With r²SCAN+rVV10 with HSE06 band edges, we obtain for a B_S center in 2H-MoS2 a highest stable charge of 0.00 e and a lowest stable charge of -1 e.
Calculations on a W_Ta center in anosovite-type Ta3N5 (8f site, 6-fold N coordination, ⟨d⟩ = 2.09 Å) with r²SCAN with HSE06 band edges yield a highest stable charge of 1 e and a lowest stable charge of 0.00 e.
Calculations on a F_i center in C1 N4 Si2 (space group Aea2) with HSE06 hybrid DFT (remark: a lower state may be missing; the guest may have taken a host atom's site; this method missed its lab check) yield a highest stable charge of 0.00 e.
Calculations on a Bi_Ge center in ordered Ge0.25Si0.75 (space group P-4m2) (alloy with ordered site occupancies) with r²SCAN with HSE06 band edges (remark: a further charge may be stable; this method missed its lab check) yield a highest stable charge of 1 e and a lowest stable charge of 0.00 e.
With r²SCAN with HSE06 band edges, we obtain for an Au_Al center in zinc-blende AlAs (space group F-43m) (remark: a further charge may be stable) a highest stable charge of 0.00 e and a lowest stable charge of -2 e.
With HSE06 hybrid DFT, we obtain for a Cl_i center in hexagonal BN (remark: a lower state may be missing; this method missed its lab check) a highest stable charge of 1 e and a lowest stable charge of -1 e.
Calculations on Si on Se's site in cristobalite-like GeSe2 (space group I-42d) with DD-RSH-CAM (remark: a further charge may be stable) yield a highest stable charge of 2 e and a lowest stable charge of -2 e.
Calculations on a B_i center in wurtzite CdS with HSE06 hybrid DFT (remark: a lower state may be missing; this method missed its lab check) yield a highest stable charge of 3 e and a lowest stable charge of 0.00 e.
Calculations on Ce on Ge's site in rutile GeO2 (space group P42/mnm) with DD-RSH-CAM (remark: not checked against measurements) yield a highest stable charge of 1 e and a lowest stable charge of 0.00 e.
With r²SCAN with HSE06 band edges, we obtain for an Al_Ca center in Ca1 F2 (space group Fm-3m) (remark: this method missed its lab check) a highest stable charge of 1 e and a lowest stable charge of -1 e.
With HSE06 hybrid DFT, we obtain for a Ru_W center in O3 W1 (space group P21/c) a highest stable charge of 2 e.
With DD-RSH-CAM, we obtain for a C_Al center in ordered Sc0.125Al0.875N (space group Cm) (atomically ordered alloy, substitution at the 2a Wyckoff site, 4 neighbouring N atoms, average site–N distance 1.91 Å) (remark: this method missed its lab check) a highest stable charge of 1 e.